Simulation summary

Task: estimate the PBEsol+DMFT result for Ag3Mn3VS8 (R-3m) (on the lattice of Ag3Mn3VSe8).
Answer: maximum dynamically screened moment of a d shell in the paramagnetic state 3.919 Bohr magnetons and largest equal-time local magnetic moment of any d shell 4.047 Bohr magnetons

Q: What does PBEsol+DMFT give for SrRh4P3 (P4/mmm)?
A: The maximum dynamically screened moment of a d shell in the paramagnetic state is 0.041 Bohr magnetons, the largest equal-time local magnetic moment of any d shell is 1.198 Bohr magnetons and the QP mass enhancement is 1.059.